{"formula": "H:Si0.5Ge0.5(100)-2×1 with one terminal H on each of the two atoms of every dimer", "case": "recoil ejection of GeH from the surface, kick along the outward normal to the group GeH as a whole, which has 1 Ge-Ge and 2 Ge-Si bonds to the surface and whose Ge lies 1.46 Å below the highest atom, 1.22 nm² cell at 0 K, one trajectory after a recoil of 9.53 eV", "xc": "r²SCAN molecular dynamics", "greatest force pulling the GeH back [eV/Å]": 4.24, "rise of the GeH at the greatest force [Å]": 1.19, "angle of its flight from the normal (as the GeH comes clear) [degrees]": 48, "kinetic energy of its lateral motion (as the GeH comes clear) [eV]": 0.77, "kinetic energy of its rotation and vibration (as the GeH comes clear) [eV]": 0.41, "kinetic energy of the slab (as the GeH comes clear) [eV]": 0.74}